Crystal, System, Functional, Remark, Result
H-passivated Si(001)-(2×1), "reaction GaCl3(g) + H* → GaCl2* + HCl(g) (exchange with a surface group; the two bonds swap partners) at a surface Ge atom next to Si, 2.36 nm² cell", transition-state theory on r2SCAN+rVV10, not checked against measurements, log10 of the rate in s⁻¹ per unoccupied site for gas-phase reactant at 1 Torr crossing the barrier at 400 °C -0.8; log10 of the rate in s⁻¹ per unoccupied site for gas-phase reactant at 1 Torr crossing the barrier at 600 °C 0.0; log10 of the rate in s⁻¹ per unoccupied site for gas-phase reactant at 1 Torr crossing the barrier at 800 °C 0.5; log10 of the rate in s⁻¹ per unoccupied site for gas-phase reactant at 1 Torr crossing the barrier at 1000 °C 0.9; log10 of the rate constant in s⁻¹ from the adsorbed state at 400 °C 5.4; log10 of the rate constant in s⁻¹ from the adsorbed state at 600 °C 7.2
"otherwise H-covered Si(001)-2×1, with one As atom just under the site", "reaction SiHCl3(g) → SiHCl2* + Cl* (dissociative adsorption) at the two atoms of one dimer (bare Si and bare Si), 2.36 nm² cell", transition-state theory on rev-vdW-DF2//r2SCAN+rVV10, r2SCAN+rVV10 missed its lab check on barriers, log10 of the rate in s⁻¹ per unoccupied site for gas-phase reactant at 1 Torr crossing the barrier at 400 °C 0.9; log10 of the rate in s⁻¹ per unoccupied site for gas-phase reactant at 1 Torr crossing the barrier at 600 °C 1.0; log10 of the rate in s⁻¹ per unoccupied site for gas-phase reactant at 1 Torr crossing the barrier at 800 °C 1.0; log10 of the rate in s⁻¹ per unoccupied site for gas-phase reactant at 1 Torr crossing the barrier at 1000 °C 1.1; log10 of the rate constant in s⁻¹ from the adsorbed state at 400 °C 9.4; log10 of the rate constant in s⁻¹ from the adsorbed state at 600 °C 9.8
F-passivated Si(001)-(2×1), "reaction H2(g) + F* → H* + HF(g) (exchange with a surface group; the two bonds swap partners) at a surface Si atom, 2.36 nm² cell", transition-state theory on r2SCAN+rVV10, not checked against measurements, log10 of the rate in s⁻¹ per unoccupied site for gas-phase reactant at 1 Torr crossing the barrier at 400 °C -10.9; log10 of the rate in s⁻¹ per unoccupied site for gas-phase reactant at 1 Torr crossing the barrier at 600 °C -7.5; log10 of the rate in s⁻¹ per unoccupied site for gas-phase reactant at 1 Torr crossing the barrier at 800 °C -5.3; log10 of the rate in s⁻¹ per unoccupied site for gas-phase reactant at 1 Torr crossing the barrier at 1000 °C -3.8
amorphous SiO2 with 4.1 OH per nm², "etch step (*O)2Si(OH)2 + H3PO4(g) → (*O)Si(OH)2(OPO(OH)2) + *OH (H3PO4 breaking the Si-O back bond; once the site has reacted with 1 H2O), at the Si that starts bonded to O at 1.61, O at 1.63, O at 1.63 and O at 1.63 Å, whose 1.63 Å bond breaks, 1.45 nm² cell", transition-state theory on r2SCAN+rVV10, "this method missed its lab check on barriers; a higher saddle may lie on the way; one patch of a glass that a learned potential made; one site of one small amorphous model; the surface is metastable, as it has a lower form", log10 of the forward rate per vacant site (s⁻¹) from the gas at a reactant partial pressure of 1 Torr and 600 °C 0.8; log10 of the rate constant in s⁻¹ for reaction from the adsorbed state at 25 °C -6.5; log10 of the rate constant in s⁻¹ for reaction from the adsorbed state at 250 °C 1.6; log10 of the rate constant in s⁻¹ for reaction from the adsorbed state at 600 °C 5.9
(0001)-oriented β-Si₃N₄ covered by NH₂ and NH species at respective areal densities of 6.0 and 6.0 per nm², "etch step (*N)2(*NH)Si(OCH3) + HF(g) → (*N)2(*NH)SiF + CH3OH(g) (HF replacing OCH3), 1.50 nm² cell", transition-state theory on RPBE//r2SCAN+rVV10, r2SCAN+rVV10 missed its lab check on barriers, log10 of the forward rate per vacant site (s⁻¹) from the gas at a reactant partial pressure of 1 Torr and 25 °C -24.2; log10 of the forward rate per vacant site (s⁻¹) from the gas at a reactant partial pressure of 1 Torr and 250 °C -12.8; log10 of the forward rate per vacant site (s⁻¹) from the gas at a reactant partial pressure of 1 Torr and 600 °C -6.7; log10 of the rate constant in s⁻¹ for reaction from the adsorbed state at 25 °C -19.0; log10 of the rate constant in s⁻¹ for reaction from the adsorbed state at 250 °C -5.5; log10 of the rate constant in s⁻¹ for reaction from the adsorbed state at 600 °C 1.7
"Ge(111), with one H on each top Ge atom", "reaction Ge-H* + HfCl4 → Ge-HfCl3* + HCl (ligand exchange on a hydrogen-ended surface), 1.25 nm² cell", transition-state theory on ωB97M-V//r2SCAN+rVV10, not checked against measurements, log10 of the rate in s⁻¹ per unoccupied site for gas-phase reactant at 1 Torr crossing the barrier at 100 °C -18.8; log10 of the rate in s⁻¹ per unoccupied site for gas-phase reactant at 1 Torr crossing the barrier at 200 °C -14.6; log10 of the rate in s⁻¹ per unoccupied site for gas-phase reactant at 1 Torr crossing the barrier at 300 °C -11.7; log10 of the rate in s⁻¹ per unoccupied site for gas-phase reactant at 1 Torr crossing the barrier at 400 °C -9.7; log10 of the rate constant in s⁻¹ from the adsorbed state at 100 °C -13.2; log10 of the rate constant in s⁻¹ from the adsorbed state at 200 °C -7.7
hydroxylated β-Ga₂O₃(010) with a terminal-OH coverage of 5.8 per nm² and a bridging-OH coverage of 5.8 per nm², "reaction (O)2GaEt* + H2O → (O)2Ga(OH)* + C2H6 (co-reactant's ligand exchange; following O-H* + GaEt3 → O-GaEt2* + C2H6 and then O-H* + O-GaEt2* → (O)2GaEt* + C2H6; the grafted Ga is bonded to two O and two OH of the surface), 1.37 nm² cell", transition-state theory on rev-vdW-DF2//r2SCAN+rVV10, r2SCAN+rVV10 missed its lab check on barriers; a higher saddle may lie on the way; the barrier may be largely the molecule's release from another site, log10 of the rate in s⁻¹ per unoccupied site for gas-phase reactant at 1 Torr crossing the barrier at 200 °C -2.6; log10 of the rate in s⁻¹ per unoccupied site for gas-phase reactant at 1 Torr crossing the barrier at 300 °C -1.9; log10 of the rate in s⁻¹ per unoccupied site for gas-phase reactant at 1 Torr crossing the barrier at 400 °C -1.4; log10 of the rate constant in s⁻¹ from the adsorbed state at 100 °C -4.6; log10 of the rate constant in s⁻¹ from the adsorbed state at 200 °C -1.0; log10 of the rate constant in s⁻¹ from the adsorbed state at 300 °C 1.4
"F-covered monoclinic HfO₂(1̄11), 18.3 F atoms/nm²", "ligand transfer F* + HI → I* + HF, which hands I to a top Hf atom (originally bonded to 5 F and 3 O), 1.31 nm² cell", transition-state theory on rev-vdW-DF2//r2SCAN+rVV10, "r2SCAN+rVV10 missed its lab check on barriers; a lower path may exist; the starting site has a lower form; the surface is metastable, as it has a lower form", "base-10 logarithm of the forward rate per unoccupied site in s⁻¹, from the gas at 1 Torr, 150 °C -8.6; base-10 logarithm of the forward rate per unoccupied site in s⁻¹, from the gas at 1 Torr, 250 °C -6.5; base-10 logarithm of the forward rate per unoccupied site in s⁻¹, from the gas at 1 Torr, 350 °C -5.0; log10 of the rate constant (s⁻¹) from the adsorbed state at 150 °C -1.5; log10 of the rate constant (s⁻¹) from the adsorbed state at 250 °C 1.1; log10 of the rate constant (s⁻¹) from the adsorbed state at 350 °C 2.9"